{"compound": "interstitial hydrogen in amorphous indium hafnium zinc oxide (In:Hf:Zn = 3:1:2)", "method": "DD-PBE0 + transition-state theory with r²SCAN prefactors", "remark": "a learned potential made the glass; the activation energy is too high, to judge by measurements on In-Ga-Zn oxides", "standard deviation over samples of the activation energy of the defect's diffusivity at charge +1, 100 to 400 °C [eV]": 0.20}